Simulation summary

Calculations on the phosphorus-sulfur pair (P_N–S_N) in gallium nitride (charge +1, C1 symmetry, local vibrational mode: the highest of 3, in a phonon gap) with DFT-r2SCAN yield a fraction of the mode's kinetic energy localized on the defect's P atom of 0.74, a fraction of the mode's kinetic energy on a Ga atom 2.18 Å from the defect's P atom of 0.12, a fraction of the mode's kinetic energy on a Ga atom 2.21 Å from the defect's P atom of 0.04, a fraction of the mode's kinetic energy on a Ga atom 2.20 Å from the defect's P atom (larger fraction of 2 such atoms) of 0.03, a lesser of the fractional contributions to the mode kinetic energy from the 2 Ga neighbours 2.20 Å away from the P of the defect of 0.02 and a vibration angle of the defect's P atom with respect to the c-axis of 51 deg.